Compound & Symmetry & Method & Result \\
\hline
orthorhombic VThTlTe₅ & Pmma & DFT-r2SCAN & average volume per atom 33.4 Å³/atom \\
orthorhombic PtYGe & Pnma & DFT-r2SCAN & modulus of elasticity in shear 61 GPa; Young's modulus (Y) 158 GPa \\